When Rb6ZnTe4 (space group P63mc) is calculated with r2SCAN+rVV10, the largest coupling of a longitudinal thickness vibration is 12.1 %, the largest longitudinal piezoelectric strain coefficient is 53.2 pC/N, the largest longitudinal piezoelectric stress coefficient is 0.39 C/m², the largest transverse coefficient e31,f of a clamped film is 0.44 C/m², the largest longitudinal piezoelectric voltage coefficient is 579.8 mV m/N and the largest harvesting figure e31,f²/ε is 2.6 GPa. When barium chloride (BaCl2) (space group P-62m) is calculated with r2SCAN+rVV10, the largest coupling of a longitudinal thickness vibration is 3.1 %, the largest longitudinal piezoelectric strain coefficient is 12.8 pC/N, the largest longitudinal piezoelectric stress coefficient is 0.40 C/m², the largest longitudinal piezoelectric voltage coefficient is 143.1 mV m/N, the hydrostatic piezoelectric coefficient is 0.0 pC/N and the largest piezoelectric shear coefficient is 25.5 pC/N. We ran r2SCAN on NaAlSiS4 (space group I-4) and found that its largest coupling of a longitudinal thickness vibration is 3.6 % and its largest longitudinal piezoelectric stress coefficient is 0.33 C/m². We ran r2SCAN on Na2O2 (space group P-62m) and found that its largest coupling of a longitudinal thickness vibration is 0.6 %, its largest longitudinal piezoelectric strain coefficient is 2.4 pC/N, its largest longitudinal piezoelectric stress coefficient is 0.17 C/m², its largest transverse coefficient e31,f of a clamped film is 0.23 C/m², its largest longitudinal piezoelectric voltage coefficient is 56.1 mV m/N and its largest harvesting figure e31,f²/ε is 1.2 GPa. We ran r2SCAN on NaNO2 (space group Imm2) and found that its largest coupling of a longitudinal thickness vibration is 1.1 %, its largest longitudinal piezoelectric strain coefficient is 8.9 pC/N, its largest longitudinal piezoelectric stress coefficient is 0.11 C/m², its largest transverse coefficient e31,f of a clamped film is 0.22 C/m², its largest longitudinal piezoelectric voltage coefficient is 248.8 mV m/N and its largest harvesting figure e31,f²/ε is 1.4 GPa. When Rb4Ta3SbO12 (space group C2) is calculated with r2SCAN, the largest coupling of a longitudinal thickness vibration is 0.8 %, the largest longitudinal piezoelectric strain coefficient is 3.0 pC/N, the largest longitudinal piezoelectric stress coefficient is 0.39 C/m², the largest transverse coefficient e31,f of a clamped film is 0.19 C/m², the largest longitudinal piezoelectric voltage coefficient is 28.0 mV m/N and the largest harvesting figure e31,f²/ε is 0.4 GPa. When HoCuSnCl6 (space group P3) is calculated with r2SCAN, the largest coupling of a longitudinal thickness vibration is 23.6 %, the largest longitudinal piezoelectric strain coefficient is 48.1 pC/N, the largest longitudinal piezoelectric stress coefficient is 0.87 C/m², the largest transverse coefficient e31,f of a clamped film is 0.43 C/m², the largest longitudinal piezoelectric voltage coefficient is 316.7 mV m/N and the largest harvesting figure e31,f²/ε is 1.7 GPa. When KCN2H (space group Cm) is calculated with r2SCAN, the largest coupling of a longitudinal thickness vibration is 7.8 % and the largest longitudinal piezoelectric stress coefficient is 0.35 C/m².